crystal, system, functional, remark, log10 of the uptake selectivity for Ru(0001) over SiO₂ (ratio of rates) at 150 °C, log10 of the uptake selectivity for Ru(0001) over SiO₂ (ratio of rates) at 250 °C
clean Ru(0001) surface versus an a-SiO₂ surface with 4.1 OH groups per nm², "initial uptake of triethylaluminium after the inhibitor (dimethylamino)trimethylsilane (100 Pa; a layer with a one-molecule gap in each cell wherever it stays), precursor gas at 10 Pa", transition-state theory on optB88-vdW//r²SCAN+rVV10 (no better than guessing on published processes), "r2SCAN+rVV10 missed its lab check on sticking probabilities; first steps on ideal surfaces, not a film's selectivity; one patch of a glass that a learned potential made; the slab has a lower form; this approach missed its lab check on selectivity; uptake on Ru(0001) may be too high; uptake on SiO2 may be too high", 0.7, 1.7